Simulation summary

When the reactant complex of the gas-phase reaction Al(CH3CH(CH3)O)(CH3)2 + cyclo[CH2SiH2CH2SiH2] → Al(CH2SiH2CH2SiH2CH3)(CH3CH(CH3)O)(CH3) (singlet; second reactant: a molecular model of a carbosilane ring of two Si; surface modeled: a low-k organosilicate) is calculated with r2SCAN-D4//ωB97X-D3(BJ) (remark: not checked against measurements), the relative enthalpy ΔH at 298 K (isolated reactants taken as zero) is -28.7 kJ mol⁻¹.
We ran PW6B95-D3(BJ)//ωB97X-D3(BJ) on the reactant complex of the gas-phase abstraction Rh(C2H4)2(acac) + CH3 → Rh(CH3C(O)CHC(CH2)O)(C2H4)2 + CH4 (doublet; acac: acetylacetonate) (remark: not checked against measurements) and found that its relative enthalpy ΔH at 298 K (isolated reactants taken as zero) is -46.1 kJ mol⁻¹.
When the product complex of the gas-phase ligand exchange Ru(acac)2(CO)2 + SiH2Cl2 → Ru(acac)Cl(CO)2 + SiH2ClOC(CH3)(CHC(CH3)(O)) (singlet; acac: acetylacetonate) is calculated with PW6B95-D3(BJ)//ωB97X-D3(BJ) (remark: not checked against measurements), the relative enthalpy ΔH at 298 K (isolated reactants taken as zero) is -41.2 kJ mol⁻¹.
When the product complex (PC) for the ligand exchange ScCl3(g) + AlI3(g) → ScCl2I(g) + AlClI2(g) (singlet state) is calculated with r2SCAN-D4//ωB97X-D3(BJ) (remark: not checked against measurements), the relative enthalpy ΔH at 298 K (isolated reactants taken as zero) is -154.5 kJ mol⁻¹.
We ran PBE0-D3(BJ)//ωB97X-D3(BJ) on the product complex for the gas-phase abstraction reaction TaI5 + H → TaI4 + HI (S = 1/2) (remark: not checked against measurements; strong spin-orbit coupling is left out) and found that its relative enthalpy ΔH at 298 K (isolated reactants taken as zero) is -117.6 kJ mol⁻¹.
We ran PW6B95-D3(BJ)//ωB97X-D3(BJ) on an intermediate species in the vapor-phase ligand exchange of SnCl2 with BH3 producing SnHCl and BH2Cl (singlet spin state, old bonds retained alongside the new) (remark: not checked against measurements) and found that its relative enthalpy ΔH at 298 K (isolated reactants taken as zero) is -83.2 kJ mol⁻¹.
When the reactant-side complex (gas-phase protolysis, In(CH3)3 + HCOOH → In(HCOO)(CH3)2 + CH4) (singlet state) is calculated with PBE0-D3(BJ)//ωB97X-D3(BJ) (remark: not checked against measurements), the relative enthalpy ΔH at 298 K (isolated reactants taken as zero) is -46.8 kJ mol⁻¹.
We ran r2SCAN-D4//ωB97X-D3(BJ) on the reactant complex of the gas-phase reaction Hf(CH3O)3Cp + C6H5OH → Hf(OC6H5)(CH3O)3 + CpH (singlet; second reactant: a molecular model of a phenolic hydroxyl; surface modeled: an oxidised carbon mask, or a resist) (remark: not checked against measurements) and found that its relative enthalpy ΔH at 298 K (isolated reactants taken as zero) is -40.1 kJ mol⁻¹.
We ran PBE0-D3(BJ)//ωB97X-D3(BJ) on the reactant complex of the gas-phase protolysis PtCl2(CO)2 + CH3CH(CH3)OH → Pt(CH3CH(CH3)O)Cl(CO)2 + HCl (singlet) (remark: not checked against measurements) and found that its relative enthalpy ΔH at 298 K (isolated reactants taken as zero) is -27.6 kJ mol⁻¹.
When the complex formed by MoOF4 and Si(NH2)4 before they react in the gas phase to yield Mo(OSi(NH2)3)(NH2)F4 (singlet; second reactant: a molecular model of an amino group; surface modeled: silicon nitride) is calculated with PBE0-D3(BJ)//ωB97X-D3(BJ) (remark: not checked against measurements), the relative enthalpy ΔH at 298 K (isolated reactants taken as zero) is -66.6 kJ mol⁻¹.
We ran r2SCAN-D4//ωB97X-D3(BJ) on the entrance-channel complex of the gas-phase Ga(CH3)3 + Cl → Ga(CH2)(CH3)2 + HCl abstraction (S = 1/2) (remark: not checked against measurements) and found that its relative enthalpy ΔH at 298 K (isolated reactants taken as zero) is -192.7 kJ mol⁻¹.
When the prereaction adduct in the vapor-phase silylation AlF3 + SiH4 → Al(SiH3)F2 + HF (singlet state) is calculated with PBE0-D3(BJ)//ωB97X-D3(BJ) (remark: not checked against measurements), the relative enthalpy ΔH at 298 K (isolated reactants taken as zero) is -33.9 kJ mol⁻¹.